Calculated properties

Q: What does r²SCAN give for Ca3In8Zn3 (No. 71)?
A: The states at the Fermi level per eV per atom of its element (Ca 3d) is 0.30, the states at the Fermi level per eV per atom of its element (Zn 3d) is 0.008, the states at the Fermi level per eV per atom of its element (In 5s) is 0.069 and the states at the Fermi level per eV per atom of its element (In 5p) is 0.28.

Task: estimate the r²SCAN result for La2YSi2 (P4/mbm).
Answer: states at the Fermi level per eV per atom of its element (La 5d) 0.74, states at the Fermi level per eV per atom of its element (La 4f) 0.061, states at the Fermi level per eV per atom of its element (Y 4d) 0.93 and states at the Fermi level per eV per atom of its element (Si 3p) 0.17